Computed values

Q: What does r2SCAN give for a (010)-oriented surface of orthorhombic PtF<sub>4</sub> (platinum(IV) fluoride) (Fdd2) (top layer half a layer of F, then half a layer of F and Pt, from the bulk band edges)?
A: The EA is 8.87 eV.

Q: What does r2SCAN give for orthorhombic CuCrSnS<sub>4</sub> (110) (Imma) (top layer half a layer of Cu, then S)?
A: The E<sub>surf</sub> is 0.59 J m⁻².

Q: What does r2SCAN with HSE06 band edges give for a lithium-for-mercury substitution in rhombohedral HgGa<sub>4</sub>P<sub>4</sub>Se (R3m) (under the most favorable growth conditions for the defect)?
A: The formation energy with the Fermi level at midgap is 0.12 eV.

Task: estimate the r2SCAN result for orthorhombic Ca<sub>5</sub>Ga<sub>2</sub>N<sub>4</sub> (010) (Cmce) (top layer half a layer of Ca, then N and Ga).
Answer: WF 2.95 eV